1. Cr4FeMgO8 (Imm2, no. 44), neutral missing oxygen atom (site 2 of 4), 28-atom supercell: GGA-PBEsol mean outward displacement of first-shell atoms from the defect site -0.118 Å, largest displacement magnitude among host-lattice atoms 0.258 Å
2. Cu2ZnSiSSe3 (P1), neutral Cu-on-Se antisite (site 2 of 2), 40-atom cell: r²SCAN mean outward displacement of first-shell atoms from the defect site -0.336 Å, largest displacement magnitude among host-lattice atoms 1.609 Å